In experiments on NTa (P-62m), the band gap is 0 eV (ε, hexagonal, a metal, no gap). ε-NTa in #189 was studied in hybrid DFT (HSE06), where its computed energy band gap equals 0.00 eV. triclinic C5H6AgN3O3 in #1 was studied in hybrid DFT (HSE06), where its computed energy band gap equals 3.64 eV. trigonal AlCu2O4Sc in #164 was studied in DFT (r2SCAN), where its computed energy band gap equals 2.20 eV. Within hybrid DFT (HSE06), tetragonal F5Fr2Pd in #123 is found to have a computed energy band gap of 2.98 eV. orthorhombic C3InY3 in #51 was studied in hybrid DFT (HSE06), where its computed energy band gap equals 0.00 eV. tetragonal ordered FrBr0.5Cl3.5 in #139 was studied in hybrid DFT (HSE06), where its computed energy band gap equals 2.90 eV. monoclinic K3PaPu2Se6 in #12 was studied in r²SCAN+rVV10, where its computed energy band gap equals 0.00 eV. tetragonal AgAl3Pd2 in #123 was studied in DFT (r2SCAN), where its computed energy band gap equals 0.00 eV.